According to DFT-PBEsol, cubic PbNbO3 (Pm-3m) (lattice parameters set to BaNbO3 values) has a mean distance to the nearest neighbour of 2.205 Å and a mean distance from the Pb site to its 12 nearest neighbours of 2.880 Å.
At the DFT-r2SCAN level, In3AlAs2Sb2 (P3m1) (+2% uniaxial strain along [0001], other dimensions held) shows a mean distance to the nearest neighbour of 2.668 Å, a shortest distance from Sb to its first shell of neighbours of 2.778 Å and a longest distance from Sb to its first shell of neighbours of 2.873 Å.
According to DFT-r2SCAN, monoclinic copper germanium sulphide (Cc) (+1.6% axial strain along [001] at fixed cross-section) has a mean distance to the nearest neighbour of 2.257 Å, a shortest distance from Cu to its first shell of neighbours of 2.288 Å and a longest distance from Cu to its first shell of neighbours of 2.317 Å.
At the DFT-r2SCAN level, orthorhombic HfZrB4 (Immm) (lattice parameters set to HfTaB4 values) shows a mean distance to the nearest neighbour of 2.018 Å and a mean distance from the Zr site to its 12 nearest neighbours of 2.468 Å.